Simulation summary

PbSc2HfO6 (space group No. 146); HISS; electron effective mass 0.95 electron masses
Si7C (space group No. 115); HSE06 (remark: doubtful); theoretical smallest direct gap 0.307 eV
Cd8S2Te3Se3 (space group P1); LDA (remark: doubtful: it includes the strain energy of another functional's geometry); energy of mixing from Cd4SSe3 and Cd4STe3 in the Pmn21 structure 5.115 meV/atom
ordered PtSSe0.5Te0.5 (space group No. 156); rVV10; bulk modulus 50 GPa
MgYIr2Ga2 (space group No. 164), (0001) biaxial strain, ε = -1%; PBEsol (remark: without LO-TO splitting); highest zone-center phonon 314 cm⁻¹
Cs2KOI (space group No. 123); PBEsol; elastic constant C33 38.02 GPa; elastic constant C44 11.04 GPa; Poisson's ratio (Hill average) 0.256; longitudinal speed of sound in a polycrystal 2.789 km/s; transverse speed of sound in a polycrystal 1.598 km/s; elastic Debye temperature 159.8 K
AuTlBr4 (space group C2/m), -0.75% biaxial strain in the (010) plane; r2SCAN+rVV10; theoretical band gap 0.87 eV
NaLuAs2O7 (space group No. 5); r2SCAN+D3(BJ); mean electronic relative permittivity 2.957; long-wavelength refractive index (mean over directions) 1.720
NiZrF6 (space group No. 225), (001) in-plane biaxial strain of +1.5%, no out-of-plane cell relaxation; r2SCAN; lowest optical phonon at the zone centre (negative if imaginary) 43.06 cm⁻¹
RaPbSe2 (space group No. 166); PET-MAD-S 1.6 (machine-learned potential) (remark: without LO-TO splitting); highest zone-center phonon 145 cm⁻¹
ordered In0.5Al0.25Ga0.25Se (space group No. 5); HSE06 (remark: doubtful: it includes the strain energy of another functional's geometry); formation energy -0.63 eV per atom
Ba3BPO3 (space group No. 194); r2SCAN+D3(BJ); static dielectric constant 14.3